Computed values

According to GGA-PBEsol, the (110) face of tetragonal NbRhAl2 (P4/mmm) (4.1 Å film) has a specific surface energy of 2.0 J/m2.

According to GGA-PBEsol, the (110) face of tetragonal Ti2Ru3Ni2Al3 (P4mm) (6.4 Å film) has a specific surface energy of 2.3 J/m2.

According to HISS, the (100) surface of RbAgO2 (Cmcm) (7.0 Å film) (remark: doubtful: it includes the strain energy of another functional's geometry) has a specific surface energy of 0.2 J/m2.

At the r²SCAN level, the (0001) face of rhombohedral Sc4Ir2Si (R-3m) (14.6 Å film) shows a specific surface energy of 1.1 J/m2.

According to mBEEF, the (10-10) face of hexagonal CePd2In (P6_3/mmc) (4.0 Å film) (remark: doubtful: it includes the strain energy of another functional's geometry) has a specific surface energy of 1.2 J/m2.

According to r²SCAN, the (11-20) face of rhombohedral Mg2Pd3Sn2 (R3m) (4.5 Å film) has a specific surface energy of 1.0 J/m2.

According to SG4, the (10-10) surface of CdHgS2 (R-3m) (7.1 Å film) has a specific surface energy of 0.2 J/m2.

According to MS0, the (010) face of monoclinic CsVCl6 (C2/m) (17.2 Å film) (remark: doubtful: it includes the strain energy of another functional's geometry) has a specific surface energy of 0.0 J/m2.

According to PET-OMat-S (machine-learned potential), the (10-10) face of hexagonal La3CoAl3Si2 (P-62m) (12.2 Å film) has a specific surface energy of 0.9 J/m2.

At the HSE level, the (001) face of monoclinic Ba3Pd3Cu (C2/m) (14.9 Å film) (remark: doubtful: it includes the strain energy of another functional's geometry) shows a specific surface energy of 0.5 J/m2.

According to HSE, the (010) surface of La3FeAu (C2/m) (3.8 Å film) (remark: doubtful: it includes the strain energy of another functional's geometry) has a specific surface energy of 0.9 J/m2.

At the DFT-LDA level, the (110) face of tetragonal Co4Ga3Al (P4/mmm) (4.0 Å film) (remark: doubtful: it includes the strain energy of another functional's geometry) shows a specific surface energy of 2.3 J/m2.

At the GGA-PBEsol level, the (100) face of tetragonal Sc4Ru3Co (I4/mmm) (11.1 Å film) shows a specific surface energy of 2.1 J/m2.

At the MACE-MPA-0 (machine-learned potential) level, the (101) surface of PdSe (P42/mmc) (9.5 Å film) shows a specific surface energy of 0.6 J/m2.

According to DFT-LDA, the (11-20) face of B8 magnesium telluride (12.5 Å film) (remark: doubtful: it includes the strain energy of another functional's geometry) has a specific surface energy of 0.6 J/m2.

According to r²SCAN, the (101) face of tetragonal Sc5Ru4Pt (P4/mmm) (6.2 Å film) has a specific surface energy of 2.3 J/m2.